Calculated properties

Task: estimate the r²SCAN+rVV10 result for ZnSnS2Cl2 (space group P-3m1).
Answer: ρ 3.97 g/cc, energy relative to the most stable decomposition products 15 meV per atom and crystal binding energy relative to isolated atoms 3.28 eV per atom

Q: What does DFT (r2SCAN) give for Th2Pa2O9 (space group P-3m1)?
A: The net magnetization is 0.00 μB per atom.

In the lab, SiC (4H, P63mc) shows a band gap of 3.26 eV (indirect).
Q: What does hybrid DFT (HSE06) give for 27H-carborundum (space group P3m1)?
A: The theoretical Eg is 2.04 eV.

Task: estimate the DFT (r2SCAN) result for the La5Sc(031) surface (space group Cmcm) (remark: on (031), next to La and Sc).
Answer: r2SCAN dissociative adsorption energy of CH4 (adjacent fragments) -1.23 eV

Task: estimate the DFT (r2SCAN) result for Cu3Ag (space group P4/nmm).
Answer: ρ 9.59 g/cc, energy relative to the most stable decomposition products 57 meV per atom, crystal binding energy relative to isolated atoms 3.58 eV per atom and electronic density of states at the Fermi level N(EF) 0.29 per eV per atom

Task: estimate the r²SCAN+rVV10 result for the Re3As7(211) surface (space group Im-3m).
Answer: work function φ 4.90 eV

Q: What does DFT (r2SCAN) give for the (110) surface of Sr23SiO24 (space group Amm2)?
A: The specific surface energy is 1.10 J m-2.

Task: estimate the DFT (r2SCAN) result for FeHfTe (space group F-43m).
Answer: ΔHf -0.34 eV per atom

Task: estimate the DFT (r2SCAN) result for the Hf2W3Ru(0001) surface (space group R-3m).
Answer: specific surface energy 3.06 J m-2

Q: What does hybrid DFT (HSE06) give for Bi11Sc12SbO36 (space group P1)?
A: The theoretical Eg is 3.70 eV.

Q: What does r²SCAN+rVV10 give for InGaSbAs (space group P3m1)?
A: The net magnetization is 0.00 μB per atom.

Task: estimate the DFT (r2SCAN) result for MgAl3As3Te (space group Pmc21).
Answer: modulus of rigidity (G) 31 GPa and Young modulus 80 GPa

Q: What does DFT (r2SCAN) give for Cu11ZnGa4 (space group Cmm2)?
A: The modulus of rigidity (G) is 49 GPa and the Young modulus is 131 GPa.

Q: What does DFT (r2SCAN) give for MnFeSb (space group P4/nmm)?
A: The modulus of rigidity (G) is 36 GPa and the Young modulus is 95 GPa.

Q: What does DFT (r2SCAN) give for Re16C5N3 (space group P-6m2)?
A: The ΔHf is -0.08 eV per atom.

Task: estimate the r²SCAN+rVV10 result for ordered In0.2Ga0.8Sb (space group R3m).
Answer: ΔHf -0.19 eV per atom